{"compound": "α-cristobalite SiO2(101) with 4.9 F per nm²", "system": "ligand transfer F* + HCl → Cl* + HF, which hands Cl to a top Si atom (originally bonded to 3 O and 1 F), 1.63 nm² cell", "method": "HSE06-D3(BJ)//r2SCAN+rVV10", "remark": "r2SCAN+rVV10 missed its lab check on barriers", "Ea from the adsorbed state [eV]": 1.83, "energy of the TS referenced to the separated reactants [eV]": 1.62, "barrier for the reverse step, starting from the adsorbed products [eV]": 1.38, "overall barrier height with desorption, max(Ej − Ei) for state j after state i [eV]": 1.83}
{"compound": "H-covered GaN(0001), strained by +1.5% in its plane", "system": "reaction H* + H* → H2(g) (recombinative desorption) at two neighbouring top atoms (Ga-H and Ga-H), H on three top atoms in four, 1.08 nm² cell", "method": "r2SCAN+rVV10", "remark": "this method missed its lab check on barriers", "activation energy Ea [eV]": 2.51, "ΔE‡_rev (adsorbed products) [eV]": 0.35}